Calculated properties

formula  space group  theory  result
ordered MgTe₀.₇₅S₀.₂₅  Pmm2  DD-r2SCANH with spin-orbit coupling  theoretical E_g 3.29 eV
intermetallic La₅Sc(132) slab  Cmcm  DFT-LDA  WF 3.28 eV
BeP₄Si₂Zn  I4̄  HSE  theoretical E_g 1.95 eV
Co2Fe2O3N  Cmm2  r²SCAN  ΔH_f -0.92 eV/atom
NaCmGe₃₈Se₈S₃₂  P1̄  r²SCAN  ρ_calc 4.45 g/cm3; energy above the lowest-energy combination of other phases 140 meV/atom; cohesion energy 3.57 eV/atom
cesium aluminum tungsten oxide (CsAlW₂O₈)  P3̄m1  r2SCAN+rVV10  V/N 17.7 Å3/atom
scandium cobalt germanide (Sc₁₂Co₆Ge)  Im3̄  r²SCAN  net spin moment 0.03 μ_B/atom
CuLa₃Se₇Si  P6₃  r2SCAN+rVV10  K_0 59 GPa